Simulation summary

Crystal, Symmetry, Theory, Remark, Energy of mixing from Mn3Co and Mn3Pt in the Pm-3m structure [meV/atom]
Mn9Co2Pt, "P-3m1, No. 164", HISS, doubtful: it includes the strain energy of another functional's geometry, 617.1